{"formula": "Ag2SrTe2", "sg": "P-3m1, No. 164", "xc": "vdW-DF3-opt2", "V/N [Å³ per atom]": 28.9}
{"formula": "Fe4As3PTe4", "sg": "P1", "xc": "DFT-HSE06", "V/N [Å³ per atom]": 17.3}